Calculated properties

* O at the Σ27 (115)[1-10] symmetric tilt grain boundary in fcc Cu, 1.0 solute atoms/nm²: RPBE (remark: the same calculation in r2SCAN missed its lab check; may depend on the cell's size) segregation energy at the most favorable segregation site, referenced to the lowest-energy bulk Cu site (negative means segregation is favorable) -0.67 eV